First-principles data

| crystal | space group | case | functional | remark | result | experiment |
|---|---|---|---|---|---|---|
| trigonal ZnCd₃Se₂Te₂ | P3m1 | - | DFT (LDA) | - | calculated energy band gap 0.00 eV | - |
| trigonal Cu₂MgSnS₄ | P3̄m1 | at 2 GPa | SCAN | - | DOS within ~0.2 eV of EF 0.538 states/eV per atom | - |
| cubic BaPbFeBiO₆ | F4̄3m | spins ferromagnetic | DFT-PBEsol | - | V/N 13.8 Å³ per atom | - |
| trigonal NiAl₂ | P3̄m1 | - | DFT (LDA) | - | DOS within ~0.2 eV of EF 0.369 states/eV per atom; average Fermi velocity 6.450 10⁵ m/s | - |
| Pb2SnTiO6 | R3m | +2% biaxial strain in the (0001) plane | DFT-HSE06 | - | calculated energy band gap 3.83 eV | - |
| Hf3ZrO8 | P-42m | - | DFT (LDA) | - | V/N 10.6 Å³ per atom | - |
| orthorhombic Ta₂O₅ | Pmm2 | -1.5% uniaxial strain along [100], other dimensions held | DFT-PBE | - | average nearest-neighbor distance 1.935 Å; min. O–1NN distance 1.918 Å; longest O–X distance (X = first-shell neighbor) 2.179 Å | - |
| cubic CsPbCl₃ | Pm3̄m | on the lattice of CsHgCl3 | DFT-PBE | - | bulk modulus K 46 GPa | unstrained CsPbCl3 (cubic perovskite, Pm-3m): bulk modulus 20.5 GPa (single crystal, 323 K, adiabatic, Hill average from single-crystal elastic constants, ultrasonic pulse) |
| cubic InN | - | - | PET-OMat-S (machine-learned potential) | - | bulk modulus K 120 GPa | InN (wurtzite, P63mc): bulk modulus 125.5 GPa (X-ray diffraction) |
| B1 RbF | - | -3% biaxial strain in the (110) plane, other dimensions held | DFT-PBE | - | lowest zone-center optical phonon frequency (negative if imaginary) 146.4 1/cm | - |
| monoclinic Mg₅Se₂Te₃ | C2/m | - | DFT-PBE | without LO-TO splitting | top zone-centre optical mode 221 1/cm | - |
| Zn4S3Se | P3m1 | - | SevenNet-l3i5 (machine-learned potential) | - | V/N 21.1 Å³ per atom | - |